Calculated properties

1. ScZrAs2 (R-3m): r2SCAN unscreened Drude plasma energy 4.86 eV, minimum principal-axis bare plasma energy ħω_p,min 4.57 eV, lowest bulk plasmon energy 18.01 eV, solar absorptance of an opaque sample 54 %, visible light transmittance of a 10 nm film 37 %, width of the photon-energy range with hyperbolic dispersion 0.00 eV